| crystal | symmetry | functional | remark | result |
|---|---|---|---|---|
| Pb2CdTeO6 | Fm-3m | r2SCAN | doubtful | hole effective mass (harmonic mean over directions) 1.723 m_e |
| Ba<sub>2</sub>ZrTiN<sub>4</sub> | P4mm, #99 | PBEsol | - | hole effective mass (harmonic mean over directions) 0.458 m_e; shear modulus (VRH average) 44.70 GPa; Young's modulus (Voigt–Reuss–Hill average) 118.1 GPa; C<sub>11</sub> 178.0 GPa; C<sub>12</sub> 122.7 GPa |
| MgZnSi2O6 | I222 | PBEsol | - | hole effective mass (harmonic mean over directions) 2.501 m_e; highest phonon frequency at q = 0 for the cell used in the calculation 1102 1/cm; mixing enthalpy with respect to Ibam ZnSiO<sub>3</sub> and Ibam MgSiO<sub>3</sub> -3.669 meV atom⁻¹ |
| MgCu<sub>2</sub>Te<sub>2</sub> | R-3m, #166 | r2SCAN | - | hole effective mass (harmonic mean over directions) 0.373 m_e |
| BaZrSiO<sub>5</sub> | C2/c, #15 | PBEsol | doubtful | hole effective mass (harmonic mean over directions) 1.536 m_e |
| NaLiSO4 | I-4 | LDA | doubtful | hole effective mass (harmonic mean over directions) 7.493 m_e |
| ZnIn<sub>3</sub>PSe<sub>4</sub> | P1, #1 | r2SCAN | - | hole effective mass (harmonic mean over directions) 0.336 m_e; highest phonon frequency at q = 0 for the cell used in the calculation 329.7 1/cm |
| LiTaN2 | I-42d | PBEsol | doubtful | hole effective mass (harmonic mean over directions) 1.564 m_e |
| Ga2STe2 | Cc | GAM | - | hole effective mass (harmonic mean over directions) 0.472 m_e |
| NaLaTe<sub>2</sub> | R-3m, #166 | r2SCAN | - | hole effective mass (harmonic mean over directions) 0.885 m_e |
| HgCd<sub>3</sub>S<sub>3</sub>Se | R3m, #160 | BEEF-vdW | doubtful: the gap is so narrow that the bands may be inverted | hole effective mass (harmonic mean over directions) 0.148 m_e |
| LiGeNO | Pmmn, #59 | PBEsol | doubtful | hole effective mass (harmonic mean over directions) 0.753 m_e |